NiSn3 (P63/m) by r2SCAN => DOS near E_F (about ±0.2 eV) 0.362 states/eV per atom
Zr3In, (0001) film, ~10 Å thick by LDA => DOS near E_F (about ±0.2 eV) 1.562 states/eV per atom
Pt2AuSn4, (0001) film, ~9 Å thick, indexed on the ordered crystal's axes by PBEsol => DOS near E_F (about ±0.2 eV) 0.614 states/eV per atom
HfTaS2Se2 (P2/m), sheet, 1 layer by r²SCAN+rVV10 => DOS near E_F (about ±0.2 eV) 0.355 states/eV per atom
TiAgIn (100) (C2/m, monoclinic), 14.3 Å thick film by r2SCAN => DOS near E_F (about ±0.2 eV) 0.589 states/eV per atom, spin polarisation of the electronic states near the Fermi level 10.82 %, largest single-site spin moment (m_max) 1.256 μB
MgIrP (010) (P21/c, monoclinic), 10.3 Å thick film by LDA => DOS near E_F (about ±0.2 eV) 0.376 states/eV per atom
Zr2TaGe6 (001) (C222, orthorhombic), 6.9 Å thick film by r2SCAN => DOS near E_F (about ±0.2 eV) 0.655 states/eV per atom
HfIr8 (I4/mmm) by LDA => DOS near E_F (about ±0.2 eV) 1.132 states/eV per atom